First-principles data

formula; space group; case; functional; result
Si3C; P-4m2; P substituting for C, 1 in 8; LDA; density of states N(E) averaged over approximately EF ± 0.4 eV 0.104 states/eV per atom
rhombohedral perovskite AlBiO3; -; (11-20) surface, 10.7 Å thick film; r²SCAN; VBM depth below vacuum 6.1 eV
orthorhombic GeSi2; Imm2; (100) surface, 7.8-Å-thick slab passivated with hydrogen; r²SCAN; E_vac − E_CBM 3.3 eV
cubic Si4GeC3; P-43m; N replacing C, 16.7% N substitution; r²SCAN; "lattice constant a 4.641 Å; average distance from the dopant site to its 4 nearest neighbors 1.979 Å; atomic volume change ΔΩ/Ω0 -1.197 %"